Computed values

crystal  space group  functional  result  measured
RbNaMnCl6  #149  r²SCAN+U+rVV10  net magnetization 0.13 T  -
MnIn2SbO8  #65  r²SCAN+U  net magnetization 0.16 T; DOS spin polarization at EF 94 %  -
ScMg4Zn5  P4/mmm  r²SCAN  net magnetization 0.025 T; DOS spin polarization at EF 10 %  -
LaMnTeO6  #15  r²SCAN+U  net magnetization 0.38 T  -
TiMnAl2  #63  r²SCAN  net magnetization 0.48 T; DOS spin polarization at EF -28 %  -
C15 NpFe2  Fd-3m  r²SCAN  net magnetization 0.016 T; DOS spin polarization at EF -84 %  saturation moment per atom 0.867 μB (cubic Laves phase (MgCu2 type), magnetization)
SrCa7Mn7CrO21  #1  r²SCAN+U  net magnetization 0.55 T; DOS spin polarization at EF 100 %  -
MnScO3  #14  r²SCAN+U  net magnetization 0.88 T  -
cubic inverse perovskite Ba3SnN  -  r²SCAN+rVV10  net magnetization 0.054 T; DOS spin polarization at EF -72 %  -
KGeVTe3  #11  r²SCAN+rVV10  net magnetization 0.13 T  -
RhPd3Pt8  P1  r²SCAN  net magnetization 0.31 T; DOS spin polarization at EF -12 %  -
Eu3TiO6  #36  r²SCAN  net magnetization 1.49 T; DOS spin polarization at EF 100 %  -
Ni2P5O15  P2/c  r²SCAN+U  net magnetization 0.22 T; DOS spin polarization at EF -100 %  -
Sr2CdTcO6  #2  r²SCAN  net magnetization 0.086 T; DOS spin polarization at EF 100 %  -
Cs3InU3S8  #166  r²SCAN+rVV10  net magnetization 0.19 T; DOS spin polarization at EF 78 %  -
RbCr2Cl6  #162  r²SCAN+U+rVV10  net magnetization 0.33 T  -